First-principles data

HfMn4In (space group F-43m), Ta substituting for Hf, 1 in 4 by r²SCAN -> substitution energy 0.77 eV
monoclinic MoReS$_{3}$Te (space group Pm), point defect Sb$_\text{Mo}$ (3-fold site), 1 in 4 by r²SCAN (remark: doubtful: it includes the strain energy of another functional's geometry) -> substitution energy 3.48 eV
CuSO3 (space group C2/m), N substituting for O (2-fold site), 1 in 18 by rVV10 -> substitution energy 3.68 eV
K2NiF4-type Ca$_{2}$SiO$_{4}$, point defect Sn$_\text{Si}$, 1 in 9 by HSE -> substitution energy 4.90 eV
AlB2-type MgB2 (space group P6/mmm), F substituting for B, 1 in 48 by BEEF-vdW (remark: doubtful: it includes the strain energy of another functional's geometry) -> substitution energy -1.40 eV
tetragonal Ti$_{2}$CoPd (space group P4/mmm), point defect Ta$_\text{Ti}$, 1 in 16 by SevenNet-l3i5 (machine-learned potential) -> substitution energy 0.44 eV
BaPd2Sb2 (space group P4/nmm), Pb substituting for Sb (4-fold site), 1 in 12 by PET-OMat-S (machine-learned potential) -> substitution energy 0.55 eV
orthorhombic Ti$_{5}$Ge$_{2}$Bi (space group Fmmm), point defect As$_\text{Ge}$, 1 in 8 by r²SCAN -> substitution energy -0.82 eV
B-type Sc2O3 (space group C2/m), Sn substituting for Sc (site 3 of 3), 1 in 12 by r²SCAN -> substitution energy 7.24 eV
trigonal In$_{2}$Ga$_{2}$SeTe$_{3}$ (space group P3m1), point defect Pb$_\text{In}$ (site 1 of 2), 1 in 8 by HSE06+D3(BJ) (remark: doubtful: it includes the strain energy of another functional's geometry) -> substitution energy 1.19 eV
Ba2AgO3 (space group Immm), C substituting for O (next to 2 Ag), 1 in 15 by GGA-PBEsol -> substitution energy 6.87 eV
tetragonal ordered Mg$_{0.5}$Zn$_{0.5}$Sc (space group P4mm), point defect Ga$_\text{Zn}$, 1 in 8 by DFT-LDA (remark: doubtful: it includes the strain energy of another functional's geometry) -> substitution energy -0.50 eV